| formula | symmetry | method | result |
|---|---|---|---|
| Hg13Se2 | C2/m | r2SCAN, with faces that a learned potential relaxed and DFT didn't | 5 nm particle formation energy from slabs optimized with a machine learning potential rather than DFT 0.069 eV/atom |
| brookite TiO2 | Pbca | r2SCAN+U | net magnetic moment μ 0.00 μB per atom |